DFT results

r²SCAN gives WCo5 in P-62m an average interband contribution to Im(ε) in the 800–2500 nm range of 47. r2SCAN+SOC gives Ca3La3B5O15 in P6_3mc a VB spin splitting of 0.00 meV and a spin-splitting energy ΔE (CB) of 0.00 meV.